{"compound": "BiSbSeTe2", "system": "sheet", "method": "DFT-PBEsol", "ionization potential (IP) [eV]": 5.13}
{"compound": "InTl5I6", "system": "sheet", "method": "DFT (LDA)", "remark": "doubtful", "ionization potential (IP) [eV]": 4.87}
{"compound": "NaCl-type LiBr", "system": "(0 0 1) slab, 10.8 Å film", "method": "HSE06@PBE", "ionization potential (IP) [eV]": 7.40}
{"compound": "MoWS3Te", "space_group": "Pm", "system": "sheet, 2 layers", "method": "r2SCAN+rVV10", "remark": "doubtful", "ionization potential (IP) [eV]": 6.03}
{"compound": "AlBN2", "space_group": "R3m", "system": "(11-20) slab, 8.5 Å film", "method": "HSE06@PBE", "ionization potential (IP) [eV]": 5.94}
{"compound": "beta-GaS", "space_group": "P63/mmc", "system": "sheet, 2 layers", "method": "HSE06@PBE", "ionization potential (IP) [eV]": 6.49, "experimental value": "GaS (P63/mmc): ionisation energy 6.5 eV"}
{"compound": "SnSiO4", "space_group": "P-421m", "system": "(1 0 0) slab, 9.1 Å film", "method": "DFT-PBE", "ionization potential (IP) [eV]": 7.38}
{"compound": "Na3I2Br", "space_group": "P-6m2", "system": "(11-20) surface, 4.3 Å film", "method": "DFT-PBEsol", "ionization potential (IP) [eV]": 6.56}
{"compound": "BiSbSe2Te", "space_group": "R3m", "system": "sheet, 2 layers", "method": "PBE0@PBE", "remark": "doubtful", "ionization potential (IP) [eV]": 5.81}
{"compound": "AlBAs2", "space_group": "R3m", "system": "(11-20) slab, 9.2 Å film", "method": "DFT-r2SCAN", "ionization potential (IP) [eV]": 5.13}
{"compound": "NbScN2Br2", "space_group": "Pmm2", "system": "sheet, 1 layer", "method": "PBE+D3(BJ)", "remark": "doubtful", "ionization potential (IP) [eV]": 6.89}
{"compound": "cerussite (PbCO3)", "space_group": "Pnma", "system": "(0 1 0) slab, 7.9 Å film", "method": "DFT-PBE", "ionization potential (IP) [eV]": 6.75}
{"compound": "Zn2Cd3S3Se2", "space_group": "R3m", "system": "(11-20) slab, 8.1 Å film", "method": "DFT-PBE", "ionization potential (IP) [eV]": 5.87}
{"compound": "Al5PAs3Sb", "space_group": "Imm2", "system": "(0 1 0) slab, 8.2 Å film", "method": "DFT-r2SCAN", "ionization potential (IP) [eV]": 5.21}
{"compound": "beta-Si3N4", "system": "(0001) slab, 5.8 Å film", "method": "HSE06@PBE", "ionization potential (IP) [eV]": 7.07}
{"compound": "Ga3As2Sb", "space_group": "Imm2", "system": "(100) surface, 6.2 Å film", "method": "HSE06@PBE", "ionization potential (IP) [eV]": 5.15}